Calculated properties

Sc6CP2S3 (space group C2/m, No. 12) by r²SCAN -> electron occupation of the 3d subshell per scandium atom 1.8, mean energy of the filled scandium 3d states measured from the Fermi level -3.50 eV, electron occupation of the 2p subshell per carbon atom 3.5, mean energy of the filled carbon 2p states measured from the Fermi level -2.47 eV, electron occupation of the 3p subshell per phosphorus atom 4.1, mean energy of the filled phosphorus 3p states measured from the Fermi level -3.43 eV
Cu3Cr(PO4)4 (space group Pm) by HSE06 -> calculated energy band gap 1.3 eV
Ti4Ta2Zn3C3 (space group C2/c) by r²SCAN -> electron occupation of the 3d subshell per titanium atom 2.9, mean energy of the filled titanium 3d states measured from the Fermi level -2.21 eV, electron occupation of the 5d subshell per tantalum atom 4.1, mean energy of the filled tantalum 5d states measured from the Fermi level -2.90 eV, electron occupation of the 3d subshell per zinc atom 9.9, mean energy of the filled zinc 3d states measured from the Fermi level -6.85 eV
Ni3W (space group Pmmn, No. 59) by r²SCAN -> second-order elastic constant C11 477 GPa, second-order elastic constant C12 151 GPa, second-order elastic constant C13 171 GPa, second-order elastic constant C22 475 GPa, second-order elastic constant C23 202 GPa, second-order elastic constant C33 455 GPa